DFT-HSE06 gives CdAg3 (P-6m2) an energy of formation of -0.04 eV per atom. DFT-HSE06 predicts that AlGa3PAs2Sb (P1) has an energy of formation of -0.43 eV per atom. rVV10 predicts that ordered Zr0.75Ti0.25Se2 (R-3m) has an energy of formation of -1.23 eV per atom. DFT (LDA) predicts that Cu2CdSiSSe3 (Cm) has an energy of formation of -0.43 eV per atom. DFT-HSE06 gives MoCu2Ag (P4/mmm) (remark: doubtful: it includes the strain energy of another functional's geometry) an energy of formation of 0.27 eV per atom. DFT (LDA) gives ZnAgGaTe3 (Cm) an energy of formation of -0.28 eV per atom. SCAN predicts that VRuPtPd (Pmmm) (remark: doubtful: it includes the strain energy of another functional's geometry) has an energy of formation of -0.36 eV per atom. r2SCAN-L predicts that La6Sb2Se3S (C2) (remark: doubtful: it includes the strain energy of another functional's geometry) has an energy of formation of -1.95 eV per atom.